Simulation summary

SnCuPd$_{6}$ [P4/mmm] / DFT-r2SCAN / formation enthalpy -0.25 eV per atom
TbSm$_{2}$Na$_{3}$Te$_{6}$ [C2/m] / r2SCAN+rVV10 / formation enthalpy -1.58 eV per atom
Rh$_{4}$Mn [I4/m] / DFT-r2SCAN / formation enthalpy -0.17 eV per atom
CaMg14Sn [Amm2] / DFT-r2SCAN / formation enthalpy -0.04 eV per atom
Sc$_{8}$As$_{3}$Se$_{4}$S [R$\bar{3}$m] / DFT-r2SCAN / formation enthalpy -1.81 eV per atom
YNiGa2Al4 [P4/mmm] / DFT-r2SCAN / formation enthalpy -0.54 eV per atom
NpIn$_{3}$Br$_{6}$ [P2$_{1}$/c] / r2SCAN+U / formation enthalpy -1.22 eV per atom
MoCu$_{2}$CaBa$_{2}$O$_{8}$ [P4/mmm] / r2SCAN+U / formation enthalpy -2.23 eV per atom
Ni$_{4}$La$_{3}$Si$_{4}$ [Immm] / DFT-r2SCAN / formation enthalpy -0.76 eV per atom
Ga$_{3}$NiLa [I4mm] / DFT-r2SCAN / formation enthalpy -0.67 eV per atom
Cu$_{4}$SrS$_{3}$ [Cmcm] / DFT-r2SCAN / formation enthalpy -0.75 eV per atom
SnU$_{3}$Rb$_{4}$S$_{12}$ [Im$\bar{3}$m] / r2SCAN+rVV10 / formation enthalpy -1.35 eV per atom
CoNb3Te6 [P6322] / DFT-r2SCAN / formation enthalpy -0.45 eV per atom
C$_{6}$H$_{14}$N$_{4}$O$_{6}$Zn [P$\bar{1}$] / r2SCAN+rVV10 / formation enthalpy -0.67 eV per atom
Ag$_{3}$PdCa$_{2}$ [Cm] / DFT-r2SCAN / formation enthalpy -0.37 eV per atom
Ni$_{5}$CaAs$_{3}$ [Cmcm] / DFT-r2SCAN / formation enthalpy -0.54 eV per atom
Al$_{3}$Ga$_{2}$O$_{8}$ [C2/m] / DFT-r2SCAN / formation enthalpy -2.62 eV per atom
Mg$_{2}$ScSb [P4/mmm] / DFT-r2SCAN / formation enthalpy -0.41 eV per atom
CaRuGa5 [P4/mmm] / DFT-r2SCAN / formation enthalpy -0.36 eV per atom
RuC4O4I2 [C2/c] / r2SCAN+rVV10 / formation enthalpy -0.66 eV per atom
VMnTlBr$_{6}$ [C2] / r2SCAN+U+rVV10 / formation enthalpy -1.07 eV per atom
CClF$_{3}$ [Cmc2$_{1}$] / r2SCAN+rVV10 / formation enthalpy -1.59 eV per atom
PtPd$_{4}$La [Cmmm] / DFT-r2SCAN / formation enthalpy -0.66 eV per atom
PrPd3S4 [Pm-3n] / DFT-r2SCAN / formation enthalpy -1.06 eV per atom